First-principles data

Q: What does GGA-PBEsol give for Rh2Sb (space group Pnma, #62)?
A: The density of states N(E) averaged over approximately E_F ± 0.4 eV is 0.650 states/eV per atom.

Task: estimate the r²SCAN result for MnGaGe (space group P4/nmm).
Answer: density of states N(E) averaged over approximately E_F ± 0.4 eV 0.421 states/eV per atom, electron spin polarization in an energy window around E_F 23.22 % and largest atomic spin magnetic moment 2.662 μB
In experiments on it, the ordered moment is 1.66 μB (Cu2Sb type, for Mn, M(I) site).

Q: What does r²SCAN give for a Ga atom occupying an Al lattice site (site 8 of 15) in Co4Al13 (space group Pnnm, #58) (on 1 of 78 sublattice sites)?
A: The density of states N(E) averaged over approximately E_F ± 0.4 eV is 0.293 states/eV per atom.

Task: estimate the GGA-PBEsol result for a neutral Zr-on-Hf antisite in Hf2ZrW3C6 (space group C2/m, #12) (24 atoms per supercell).
Answer: density of states N(E) averaged over approximately E_F ± 0.4 eV 0.284 states/eV per atom

Task: estimate the GGA-PBEsol result for MnNiZn3Cd3 (space group Amm2, #38).
Answer: density of states N(E) averaged over approximately E_F ± 0.4 eV 0.420 states/eV per atom, electron spin polarization in an energy window around E_F -18.49 %, largest atomic spin magnetic moment 3.327 μB and energy of mixing ΔE_mix (reference states: MnNiZn6 and MnNiCd6, both in space group P4/mmm) 68.82 meV atom⁻¹

Q: What does GGA-PBEsol give for a Hg atom occupying a Ga lattice site in CaZn3Ga (space group I4mm, #107) (on 1 of 5 sublattice sites)?
A: The density of states N(E) averaged over approximately E_F ± 0.4 eV is 0.415 states/eV per atom.

Q: What does DFT-LDA give for Te substituting for S in CoSeS (space group P213) (1 in 8)?
A: The density of states N(E) averaged over approximately E_F ± 0.4 eV is 0.739 states/eV per atom.

Q: What does r²SCAN+rVV10 give for a Cu atom occupying a Ni lattice site in Cu3Au-type PtNi3 (on 1 of 24 sublattice sites)?
A: The density of states N(E) averaged over approximately E_F ± 0.4 eV is 1.103 states/eV per atom, the electron spin polarization in an energy window around E_F is -71.72 %, the total spin moment per cell is 22.45 μB and the largest atomic spin magnetic moment is 0.946 μB.

Task: estimate the r²SCAN result for a Ni atom occupying a Pt lattice site (9-fold site) in HfPtAl (space group P-62c, #190) (on 1 of 12 sublattice sites).
Answer: density of states N(E) averaged over approximately E_F ± 0.4 eV 0.363 states/eV per atom

Q: What does rev-vdW-DF2 give for InB3N3P (space group Amm2, #38) (remark: doubtful)?
A: The density of states N(E) averaged over approximately E_F ± 0.4 eV is 0.231 states/eV per atom.

Q: What does HSE give for a Ta atom occupying a Nb lattice site in YNb2Pd9 (space group P4/mmm, #123) (on 1 of 8 sublattice sites)?
A: The density of states N(E) averaged over approximately E_F ± 0.4 eV is 0.698 states/eV per atom.

Q: What does HSE give for neutral interstitial O in TiNb2Al9 (space group Fmmm, #69) (36 atoms per supercell)?
A: The density of states N(E) averaged over approximately E_F ± 0.4 eV is 0.232 states/eV per atom.

Task: estimate the r²SCAN result for Pt3Ni4 (space group R3m, #160).
Answer: density of states N(E) averaged over approximately E_F ± 0.4 eV 0.866 states/eV per atom, electron spin polarization in an energy window around E_F -58.00 % and largest atomic spin magnetic moment 1.032 μB

Q: What does PBEsol+SOC give for Co2PdCuO (space group P4/mmm)?
A: The density of states N(E) averaged over approximately E_F ± 0.4 eV is 1.062 states/eV per atom, the largest atomic spin magnetic moment is 1.337 μB and the magnitude of the largest atomic orbital magnetic moment is 0.057 μB.

Q: What does r²SCAN give for a neutral Fe vacancy (13-fold site) in Fe6SiGe2 (space group P31m) (27-atom cell)?
A: The density of states N(E) averaged over approximately E_F ± 0.4 eV is 0.508 states/eV per atom, the electron spin polarization in an energy window around E_F is -57.11 %, the total spin moment per cell is 37.23 μB and the largest atomic spin magnetic moment is 2.754 μB.

Q: What does r²SCAN give for a Zr atom occupying a Hf lattice site in HfCoAl2 (space group P4/mmm, #123) (on 1 of 8 sublattice sites)?
A: The density of states N(E) averaged over approximately E_F ± 0.4 eV is 0.508 states/eV per atom and the largest atomic spin magnetic moment is 0.863 μB.